DFT results

Q: What does r2SCAN+rVV10 give for a surface Mo atom (bonded to 10 Mo, and to C and F of the adsorbate; level with the adsorbate-free surface's top heavy atom; one of 3 alike) beside reacted hexafluorobutadiene (split into C4F4 (on Mo) and 2 × F (on Mo)) on adsorbate-free Mo(110) (adsorbate coverage of 0.89 per nm²) (remark: other products may be lower)?
A: The smallest bond length d(Mo–Mo) is 2.70 Å, the longest Mo–Mo bond length is 3.14 Å, the d(Mo–C_ads) is 2.15 Å and the d(Mo–F_ads) is 2.28 Å.